Simulation summary

compound	symmetry	system	functional	remark	E_vac − E_CBM [eV]	experiment
LaNO4	No. 141	(110)-oriented surface, slab thickness = 10.0 Å	DFT-PBEsol	-	3.0	-
GeSi2N4	No. 11	(010)-oriented surface, slab thickness = 7.5 Å	DFT-PBE	-	4.9	-
In2Ga2AlP5	Cm	(010) surface, 5.9 Å film	DFT-PBEsol	-	4.9	-
NbVO5	No. 31	(100)-oriented surface, slab thickness = 3.7 Å	DFT-PBE	-	4.6	-
ordered GaSe0.5S0.5	No. 156	2D sheet, 1L	HSE06@PBE	doubtful	3.6	-
chalcopyrite CuInS2	No. 122	(110)-oriented surface, slab thickness = 5.8 Å	DFT (r2SCAN)	-	4.1	CuInS2 (chalcopyrite, I-42d): electron affinity = 4.04 eV
ordered Sn0.5Ge0.5O2	No. 65	(010)-oriented surface, slab thickness = 10.0 Å	vdW-DF2	-	6.7	-
ordered AlTe0.5Se0.5	-	2D sheet	DFT-PBEsol	-	3.8	-